DFT results

We ran rSCAN on Si₃CGe₂ (space group Imm2) and found that its DOS near E_F (about ±0.2 eV) is 0.069 states/eV per atom. When Au5Bi (space group R32) (+1.6% uniaxial strain along [1-100], other dimensions held) is calculated with PBE+D3, the DOS near E_F (about ±0.2 eV) is 0.251 states/eV per atom, the strain energy E_s is 1.465 meV/atom and the applied uniaxial stress (σ > 0 for tension) is 1.442 GPa. When Ta₂WMo₂ (space group C2/m) (+0.5% biaxial strain in the (001) plane) is calculated with DFT-PBEsol, the DOS near E_F (about ±0.2 eV) is 0.495 states/eV per atom, the strain energy E_s is 0.841 meV/atom and the mean in-plane normal stress in the tension-positive convention is 1.723 GPa. We ran DFT-PBE on IrCoAl₂ (space group Fm3̄m) and found that its DOS near E_F (about ±0.2 eV) is 0.389 states/eV per atom and its Fermi velocity averaged over the Fermi surface is 3.580 10⁵ m/s. We ran GFN1-xTB (tight binding) on tistarite (Ti₂O₃) (-1% uniaxial strain along [11-20]) and found that its DOS near E_F (about ±0.2 eV) is 1.792 states/eV per atom, its strain energy E_s is 0.450 meV/atom and its applied uniaxial stress (σ > 0 for tension) is -1.651 GPa. When B2 NiMn is calculated with DFT (LDA), the DOS near E_F (about ±0.2 eV) is 0.921 states/eV per atom, the Fermi velocity averaged over the Fermi surface is 3.194 10⁵ m/s, the spin polarization P close to the Fermi level is -45.53 % and the largest local spin magnetic moment μ_spin is 3.178 μB. When V3Cr3Ga2 (space group Pmm2) (+2.25% shear strain between [001] and [010]) is calculated with DFT-PBE, the DOS near E_F (about ±0.2 eV) is 1.027 states/eV per atom, the strain energy E_s is 1.353 meV/atom and the shear stress is 1.535 GPa. In the lab, K (Im-3m) shows a shear modulus of 1.27 GPa (bcc, 90 K), a Young's modulus of 3.5 GPa (bcc, 83 K), a C11 of 3.71 GPa (single crystal, 298 K) and a C12 of 3.14 GPa (A2, single crystal, 298 K, adiabatic). When K (space group Im3̄m) is calculated with DFT-PBE, the DOS near E_F (about ±0.2 eV) is 0.744 states/eV per atom, the Fermi velocity averaged over the Fermi surface is 8.355 10⁵ m/s, the G_H is 1.24 GPa, the E_VRH is 3.34 GPa, the elastic stiffness c11 is 4.08 GPa and the elastic stiffness c12 is 3.43 GPa.